SiH3Cl adsorbed on Si-terminated C54-TiSi2(111) precovered with 3.7 N(CH3)2 per nm², 1.36 nm² cell | rev-vdW-DF2 (remark: an adsorbed state may be short-lived; it may split as it lands) | net Bader charge on the adsorbate: -0.01 e | work function change on adsorption: 0.22 eV | highest harmonic wavenumber of the adsorbate: 2193 cm-1
one argon atom introduced into the amorphous Ta2N structure, mean over cells, without zero-point energy | RPBE on rescaled r2SCAN geometries (remark: not checked against measurements; the glass itself settled at a site, which makes this unsure; the chain of hops may not join up in DFT; a most stable site has a host atom moved to another place, and a lower one may have been missed; leaves out a cell with no converged saddle; for H in metallic glasses such barriers are mostly above the measured ones; a learned potential made the glass) | activation energy of diffusion: 5.04 eV
diamond-cubic Ge in Fd-3m, vacancy–Li complex (Vac_Ge–Li_i), net spin 2 μB at charge -1 and 1 μB at charge -2 | r2SCAN (remark: the spin is unsure; depends on the cell's size; less sure for a partly filled level; such values missed their lab check) | relaxation energy (charge -1, from the geometry of charge -2): 0.03 eV | Huang Rhys factor (charge -1, from the geometry of charge -2): 2.2 | effective phonon energy (charge -1, along the -1/-2 configuration coordinate): 14 meV | relaxation energy (charge -2, from the geometry of charge -1): 0.03 eV | Huang Rhys factor (charge -2, from the geometry of charge -1): 2.1 | effective phonon energy (charge -2, along the -1/-2 configuration coordinate): 16 meV
one carbon atom introduced into the amorphous Ru70Ta30 structure, in one cell, at the most stable site, with nearby atoms Ru 2.05, Ru 2.11, Ru 2.13, Ru 2.16, Ta 2.35, Ru 2.36, Ta 2.49 Å away | r2SCAN (remark: a learned potential made the glass) | Bader charge of C: -1.01 e | rough partial volume of C: 4.2 Å³ | largest displacement of a host atom (one of Ru): 0.87 Å
(101) surface of α-cristobalite SiO2 with 4.9 Q³ silanols/nm², those unreacted O-H bonds that were held in place (3 per cell) around the step O-SiMe3* + Sn(NMe2)4 → O-Sn(NMe2)3* + SiMe3(NMe2) (earlier: SiMe3(NMe2) binds at O-H and loses NMe2 as HNMe2), 1.6 nm² cell | finite-field PBEsol (remark: not checked against measurements; the product may have lower forms; each bond is taken as a local mode) | summed infrared intensity of their stretches (after the step, field normal to the surface): 9 km/mol
CaO in Fm-3m, cleavage along the (100) plane | r2SCAN (remark: this method missed its lab check; leaves out plastic flow and lattice trapping) | Griffith mode-I fracture toughness: 0.58 MPa m^0.5
β-Ga2O3 in C2/m, Zn–Zn complex (Zn_Ga–Zn_Ga), charge -1, spin 1/2, on the Ga site with 4 O at a mean 1.84 Å and the Ga site with 4 O at a mean 1.84 Å, about Cs symmetry, nucleus: Ga with 4 O at 1.83 to 1.87 Å, 3.55 Å from the atom with the most spin, mean of 2 alike | DD-PBE0 on HSE06 geometries | quadrupole coupling eQVzz/h of ⁶⁹Ga: 14.7 MHz | net spin on the atom (in its Voronoi cell): -0.001 electrons
(NH2 + H)/Si(100)-(2×1) (one pair per dimer, all NH2 on one side of the row), F atom (bonded to Si of the surface; one of 3 alike) of reacted NF3 (split into N (on Si) and 3 × F (on Si)), coverage 0.85 per nm² | r2SCAN ΔSCF on r2SCAN+rVV10 geometries (remark: not checked against measurements; other products may be lower) | core-level F 1s binding-energy shift (relative to F bonded to N in gaseous NF3): -4.50 eV | initial-state part of the F 1s shift (relative to F bonded to N in gaseous NF3): -2.76 eV | final-state (screening) part of the F 1s shift (relative to F bonded to N in gaseous NF3): -1.74 eV
a-GaZnO (Ga:Zn = 1:2), O atom (bonded to 1 Ga and 3 Zn; 2.99 Å from the defect) at interstitial H (charge +1; as a hydroxyl; nearest metals Ga at 2.4 Å, Zn at 2.5 Å, Zn at 2.6 Å, Zn at 2.8 Å and Ga at 2.9 Å) | r2SCAN (remark: such values missed their lab check; a learned potential made the glass; includes a lasting rearrangement of the glass) | quadrupole coupling C_Q of ¹⁷O: -2.19 MHz | field-gradient asymmetry η: 0.79
hydroxylated α-Al2O3(0001), with 15.3 bridging OH per nm², band of the Mo-F stretch of F bonded to Mo (one mode per cell) at the reacting site after the step O-H* + (O)2MoF4* → (O)3MoF3* + HF (earlier: MoF6 binds at O-H and loses F as HF, then the grafted group loses F as HF to another O-H), 1.4 nm² cell | PBEsol (remark: not checked against measurements; the product may have lower forms; less sure, as it couples to atoms that were held) | infrared intensity (per cell, field normal to the surface): 63 km/mol
amorphous InGaZnO4 surface at a coverage of 6.9 OH per nm², Si atom (in a molecule with no bond to the surface; bonded to 3 H and N) of intact adsorbed SiH3(NiPr2), coverage 0.86 per nm² | PBEsol ΔSCF on r2SCAN+rVV10 geometries (remark: its lab check passed, but had no case like this; one small patch, and a learned potential made the glass; the surface is metastable, as it has a lower form) | core-level Si 2p3/2 binding energy (from the vacuum level of the adsorbate-free surface, calibrated to one measured line): 105.59 eV
RuSi in Pm-3m, Mo impurity, rich limits set by the pure elements or spontaneous vacancies, ignoring other compounds | optB86b-vdW on r2SCAN geometries (remark: the same calculation in r2SCAN missed its lab check; may not be converged with the cell's size; this route is in doubt) | equilibrium activation energy of diffusion by Ru vacancies, from its most stable site (Ru-rich): 4.78 eV | equilibrium activation energy of diffusion by Ru vacancies, from its most stable site (Si-rich): 4.18 eV
transition state for P diffusion into the Si-terminated tetragonal WSi2(112) surface, 1.2 P atoms/nm², between its most stable site up to 2.15 Å deep and that 2.15 to 4.3 Å deep | rev-vdW-DF2 (remark: rough, as the saddle is mainly a motion of other atoms; the saddle leads to a state with a displaced host atom) | vibrational frequency of P in the fixed host (lower of two modes across the path): 322 cm⁻¹ | vibrational frequency of P in the fixed host (higher of two modes across the path): 560 cm⁻¹
FeCl2 (10-14) surface, reaction Fe(CH3CN)* + CH3CN(g) → Fe(CH3CN)2* at a top Fe atom (originally bonded to 5 Cl), 1.50 nm² cell | rev-vdW-DF2//r2SCAN+rVV10 (remark: not checked against measurements; its electronic state is in doubt) | reaction energy of the ligand's uptake: -0.64 eV
amorphous In-Ga-Zn oxide (In:Ga:Zn = 4:1:1), H atom (of a hydroxyl; nearest O at 0.987 and 1.89 Å; its O has Zn at 2.12 Å (which has 5 O), In at 2.18 Å (5 O), In at 2.34 Å (6 O)) at interstitial H (charge +1; as a hydroxyl; nearest metals In at 2.5 Å, Zn at 2.5 Å, In at 2.6 Å, In at 2.8 Å and In at 3.0 Å) | HSE06 on r2SCAN geometries (remark: such values missed their lab check, which had only other elements; a learned potential made the glass) | quadrupole coupling C_Q of ²H: 0.234 MHz | field-gradient asymmetry η: 0.06
4H-SiC (P63mc) with Ti on 6.25% of the C sites (3.0×10²¹ cm⁻³), periodic array of neutral dopants, site beside 4 Si (quasi-cubic), at the undoped r2SCAN lattice, site symmetry m, no spin-orbit coupling | TASK on r2SCAN geometries (remark: not checked against measurements; the structure may be peculiar to so small a cell; the conduction band edge is ill-defined) | shift on doping of the fourth-lowest level into which the conduction band edge splits: 0.765 eV | spectral weight of the fourth-lowest level into which the conduction band edge splits: 8 %